First-principles data

* magnesium zinc nickel fluoride (MgZnNiF6) (P-31c): r2SCAN+U volume 10.9 Å³ per atom
* thallium mercury aluminum bromide (TlHg2AlBr4) (P1): r2SCAN+rVV10 shifted to the HSE06 gap refractive index at 589 nm (nearly perpendicular to the ab plane) 2.28, refractive index at 589 nm (at 14° from b) 2.40, refractive index at 589 nm (at 33° from a) 2.59